Calculated properties

| Formula | Case | Theory | Remark | Result |
|---|---|---|---|---|
| Si substituting for Al at the coincidence interface of Al-terminated θ-CuAl2(001) with Ti(0001) | substituting on the most compressed Al site, one solute atom per 1.08 nm², matched at 3:15 surface cells, rotated by 15°, Ti strained by 0.1% and -3.6% | r2SCAN | not checked against measurements; an idealized interface, with no sites tried inside the Ti; the partner has distorted; may depend strongly on the coverage; the host has moments that may be an artifact; the interface was relaxed in a higher electronic state | segregation energy from a substitutional site in bulk CuAl2 (negative if bound) -0.71 eV |
| amorphous In-Ga-Zn-O (In:Ga:Zn = 4:1:1) | O atom (neighbours Ga at 1.85 Å (which has 4 O), Zn at 2.00 Å (5 O), In at 2.24 Å (5 O); 2.35 Å from the defect) at an O vacancy with one H 4.0 Å away (charge 0; as H on metal; the missing O was bonded to 3 In and 1 Ga; the metals nearest to the vacant site are In at 1.8 Å, In at 1.9 Å, In at 2.5 Å, In at 3.3 Å and In at 3.4 Å) | LAK on r²SCAN geometries | not checked against measurements; a learned potential made the glass; it may ionize in a larger cell; this form is never the stable one in HSE06 | isotropic ¹⁷O hyperfine coupling -62.4 MHz; principal ¹⁷O hyperfine value (smallest in size) -51.1 MHz; principal ¹⁷O hyperfine value (middle in size) -51.3 MHz; principal ¹⁷O hyperfine value (largest in size) -85.0 MHz |